Task: estimate the transition-state theory on HSE06-D3(BJ)//r2SCAN+rVV10 (no better than guessing on published processes) result for the initial uptake of Mo(CO)6 with no inhibitor on wurtzite CoO(0001) with 5.7 bridging OH per nm² (a model of cobalt's native oxide) versus amorphous SiO2 with 4.1 OH per nm² (p_precursor = 10 Pa) (remark: r2SCAN+rVV10 missed its lab check on sticking probabilities; first steps on ideal surfaces, not a film's selectivity; one patch of a glass that a learned potential made; the slab has a lower form; this approach missed its lab check on selectivity).
Answer: orders of magnitude in uptake-rate ratio, oxidized Co over SiO2, at 150 °C -6.3, orders of magnitude in uptake-rate ratio, oxidized Co over SiO2, at 250 °C -5.2 and orders of magnitude in uptake-rate ratio, oxidized Co over SiO2, at 350 °C -4.5